First-principles data

interfacial Zn at coincident Ru(0001)/low-quartz SiO2(0001) (O-terminated) (one solute atom per 0.82 nm², matched at 13:4 surface cells, rotated by 13.9°, SiO2 strained by -0.9% and -0.9%) was studied in RPBE (remark: not checked against measurements; an idealized interface, with no sites tried inside the SiO2; may depend strongly on the coverage), where its segregation energy at the most stable site, relative to a substitutional site in bulk Ru (negative = favorable segregation) equals -0.68 eV.
Pd at the Σ7 (0001) twist grain boundary in hcp Ru (one solute atom per 1.33 nm²) was studied in r2SCAN meta-GGA (remark: this method missed its lab check), where its segregation energy at the most stable site, relative to a substitutional site in bulk Ru (negative = favorable segregation) equals -0.44 eV.